Computed values

At the DFT (r2SCAN) level, an interstitial Ag atom in Al₈Hg₆PbTe₂₀ in I-4 shows a relaxation volume Ω_rel of an interstitial silver atom of 28.2 Å3 and a change in total magnetization of the cell upon insertion of one Ag atom of 0.99 Bohr magnetons.
According to DFT (r2SCAN), Ru₄Nd₃Ge₁₃ in Pm-3n has a bulk modulus B of 117 GPa.
According to r2SCAN+rVV10, Ag₃GeTe₄ in I-42m has a rigidity modulus of 10 GPa and a Young's modulus of elasticity of 27 GPa.
At the r2SCAN+rVV10 level, Mg₂₅Cs₂Te₂₆ in P-4m2 shows a V/N of 34 Å³ per atom.
At the r2SCAN+rVV10, against HSE06's band edges level, an interstitial H atom in CdHg₂TeSe₂ in Cmc2₁ shows a formation energy of interstitial H⁺ with the Fermi level at the valence band maximum of 0.72 eV.
According to hybrid DFT (HSE06), Mg₂Bi₂Sr₆Te₅ in R-3m has a computed band-gap energy of 1.5 eV.
At the DFT (PBEsol) level, TiZr₂HfC₂N₂ in Cmmm shows a computed band-gap energy of 0.0 eV.
At the hybrid DFT (HSE06) level, TiGe₃O₆ in R3 shows a computed smallest valence-to-conduction band separation at the same k-point of 2.59 eV and a computed SOC-corrected band gap of 2.46 eV.